DFT results

We ran r2SCAN ΔSCF on Ga on Al's site next to S on N's site in wurtzite AlN (P63mc) (charge +1, atom: S with 3 Al at 2.20 to 2.26 Å and 1 Ga at 2.23 Å, part of the defect) (remark: such values missed their lab check, which had only other elements) and found that its core-level S 2p binding-energy shift (relative to S on N's site at charge +1) is -0.02 eV, its initial-state part of the S 2p shift (relative to S on N's site at charge +1) is 0.08 eV and its final-state (screening) part of the S 2p shift (relative to S on N's site at charge +1) is -0.10 eV. When the F-Ta pair (FS–TaMo) in molybdenite (molybdenum disulfide) (P63/mmc, hexagonal) (2H polytype, at the measured lattice, charge 0, atom: S with 2 Mo at 2.41 to 2.42 Å and 1 Ta at 2.43 Å, 2.4 Å from the defect) is calculated with HSE06 ΔSCF on r2SCAN geometries (remark: such values missed their lab check, which had only other elements), the core-level S 2p binding-energy shift (relative to the perfect crystal) is -0.20 eV.